Simulation summary

At the DFT-LDA level, 4H-carborundum [P63mc, #186] shows an E − E(R3m) of -0.15 meV/atom.